We ran DFT (PBEsol) on the (110) surface of YLuS3 [Cmcm] (3.6 Å film) and found that its valence band maximum below the vacuum level is 5.5 eV.

When a vanadium-for-Sc substitution in wolframite-type scandium tantalate (on 1 of 4 sublattice sites) is calculated with HLE17, the total spin magnetic moment of the cell is 1.996 Bohr magnetons and the maximum local spin moment is 1.923 Bohr magnetons.

When Ru5Pt4 [No. 139] is calculated with optB88-vdW, the average DOS within approximately ±0.2 eV of the Fermi level is 0.921 states/eV per atom.

When Rb2MnSe2 [No. 72] is calculated with DFT (r2SCAN) (remark: not the ground state), the calculated widest DOS gap near the Fermi level E_F is 1.920 eV and the calculated energy gap between occupied and unoccupied states is 1.920 eV.

We ran TM on Zn_Hg (next to 4 Te) in ordered HgS0.25Te0.75 [No. 115] (on 1 of 16 sublattice sites) (remark: doubtful: it includes the strain energy of another functional's geometry) and found that its substitutional energy is -0.5 eV.

When v_Zr (q = 0) (next to 6 S) in Zr2Sn3S5Se5 [No. 156] (45 atoms per supercell) is calculated with r2SCAN0, the calculated widest DOS gap near the Fermi level E_F is 1.454 eV and the calculated energy gap between occupied and unoccupied states is 1.454 eV.

We ran DFT (PBEsol) on FePt4Pd [No. 123] and found that its average DOS within approximately ±0.2 eV of the Fermi level is 1.314 states/eV per atom, its spin polarization near E_F is 5.05 %, its Hill-averaged shear modulus G_H is 80.81 GPa, its polycrystalline Young's modulus (Hill) is 218.9 GPa, its stiffness matrix element C11 is 433.8 GPa and its stiffness matrix element C12 is 138.1 GPa.

When HgMnF6 [No. 12] is calculated with r2SCAN+D3(BJ), the cell volume per atom is 12 Å3/atom.

We ran DFT (LDA) on Rb2KAs(11-20) surface [No. 194] (t_film = 14.6 Å) and found that its average DOS within approximately ±0.2 eV of the Fermi level is 0.646 states/eV per atom.

We ran LC-ωPBE on Na2CdPbO4 [No. 10] and found that its calculated widest DOS gap near the Fermi level E_F is 7.053 eV and its calculated energy gap between occupied and unoccupied states is 7.053 eV.

When YIr2GaSi(100) surface [No. 129] (t_film = 8.1 Å) is calculated with HSE12s (remark: doubtful: it includes the strain energy of another functional's geometry), the surface formation energy is 1.8 J/m².

We ran hybrid DFT (HSE06) on Zn4Sn3SiP8 [C2] and found that its heat of formation is -0.3 eV per atom.

When Ti8Nb2CrSb5 [No. 5] is calculated with r2SCAN+rVV10+SOC, the average DOS within approximately ±0.4 eV of the Fermi level is 0.797 states/eV per atom.

When a neutral Te vacancy (site 1 of 3) in Zn4STe3 [P1] (32-atom cell, from the pure elements) is calculated with DFT (PBEsol), the E_form is 2.8 eV.

When Ti4C2SSe [P-6m2] is calculated with DFT (PBEsol), the min. optical phonon freq. at Γ (imag. as negative) is 147.8 cm⁻¹.

When Ag2CdSiSe2Te2(110) surface [No. 42] (t_film = 12.1 Å) is calculated with DFT (LDA) (remark: doubtful: it includes the strain energy of another functional's geometry), the surface formation energy is 0.6 J/m².